Calculated properties

When Zn on the Al site in Al2BeSiN4 in I-42m, No. 121 (site fraction 1/16) is calculated with r2SCAN meta-GGA, the net spin moment of the cell is 1 μB and the largest spin moment on one atom is 0.125 μB.
We ran r2SCAN+rVV10 on a neutral Fe-site vacancy (site 2 of 3) in Ga3Fe3Mn2 in Pmmm, No. 47 (32 atoms per supercell) (remark: doubtful) and found that its net spin moment of the cell is 52.19 μB.
When Fe on the Mn site in ZnMnIn2F6 in Fm-3m, No. 225 (site fraction 1/4) is calculated with r2SCAN meta-GGA, the net spin moment of the cell is 19 μB and the largest spin moment on one atom is 4.424 μB.
We ran HSE06 hybrid DFT on S substituting for As (site 1 of 2) in InAl4As2Sb3 in R3m (12.5% S) (remark: doubtful) and found that its net spin moment of the cell is 0.000 μB and its largest spin moment on one atom is 0.027 μB.
We ran OFR2 on a neutral native Nb interstitial in NbTaO5 in P2/m, No. 10 (28 atoms per supercell) (remark: doubtful: the moment doesn't fit the electron count, so bands are partly filled on this k-mesh) and found that its net spin moment of the cell is 1.319 μB and its largest spin moment on one atom is 0.658 μB.
We ran optPBE-vdW on neutral I on the Cu site in a sheet of copper monoiodide (36 atoms per supercell) (remark: doubtful: the moment doesn't fit the electron count, so bands are partly filled on this k-mesh) and found that its net spin moment of the cell is 0.980 μB and its largest spin moment on one atom is 0.374 μB.
When a neutral K-site vacancy (14-fold site) in AuPtK5O2 in P4/mmm, No. 123 (36 atoms per supercell) is calculated with r2SCAN meta-GGA, the net spin moment of the cell is 1.001 μB and the largest spin moment on one atom is 0.222 μB.
When Pb on the As site in KCsAs2P in Fmmm, No. 69 (site fraction 1/12) is calculated with DFT (PBEsol) (remark: doubtful: the moment doesn't fit the electron count, so bands are partly filled on this k-mesh), the net spin moment of the cell is 0.554 μB and the largest spin moment on one atom is 0.060 μB.
We ran r2SCAN meta-GGA on Cu on the Zn site in ZnCd2SSe2 in Cmc21, No. 36 (site fraction 1/6) and found that its net spin moment of the cell is 1 μB and its largest spin moment on one atom is 0.340 μB.
We ran DFT (PBEsol) on Co substituting for Si in FeSi-type RuSi in P213 (1 in 16) (remark: doubtful: the moment doesn't fit the electron count, so bands are partly filled on this k-mesh) and found that its net spin moment of the cell is 1.964 μB and its largest spin moment on one atom is 1.471 μB.
We ran r2SCAN+rVV10 on a neutral Hf-site vacancy (next to 3 S and 3 Se) in a sheet of Hf2S3Se (36 atoms per supercell) (remark: doubtful: the moment doesn't fit the electron count, so bands are partly filled on this k-mesh) and found that its net spin moment of the cell is 1.499 μB and its largest spin moment on one atom is 0.604 μB.
When Sc substituting for Cu (site 2 of 2) in Cu3Nb2O8 in P-1 (16.7% Sc) is calculated with r2SCAN meta-GGA (remark: not the ground state; doubtful: two programs disagree under PBEsol), the net spin moment of the cell is 4 μB.
We ran DD-r2SCANH on Mg on the Ti site in tetragonal barium metatitanate (with 12.5% magnesium) (remark: doubtful) and found that its net spin moment of the cell is 0.500 μB and its largest spin moment on one atom is 0.085 μB.
We ran r2SCAN meta-GGA on Er substituting for In (4-fold site) in InTe in I4/mcm (1 in 16) (remark: doubtful) and found that its net spin moment of the cell is 2.808 μB and its largest spin moment on one atom is 2.805 μB.
When N on the O site in MnLa4OS6 in P63mc, No. 186 (site fraction 1/4) is calculated with DFT-LDA (remark: not the ground state), the net spin moment of the cell is 19 μB and the largest spin moment on one atom is 4.499 μB.
When Ge on the C site in ZnMn2C in R-3m, No. 166 (site fraction 1/7) is calculated with DFT (PBEsol) (remark: doubtful), the net spin moment of the cell is 27.19 μB.